DFT results

Formula, Case, Functional, Remark, "Average formation energy per adsorbate at a coverage of 3.4 nm⁻², relative to gas-phase H2O and H2 [eV]", "Average formation energy per adsorbate at a coverage of 8.4 nm⁻², relative to gas-phase H2O and H2 [eV]", "Average formation energy per adsorbate at a coverage of 10.1 nm⁻², relative to gas-phase H2O and H2 [eV]"
OH overlayer on Ir(100), 1.19 nm² cell, optB88-vdW//rev-vdW-DF2, lies above a mixture of thinner and denser layers in rev-vdW-DF2, -0.51, -0.41, -0.33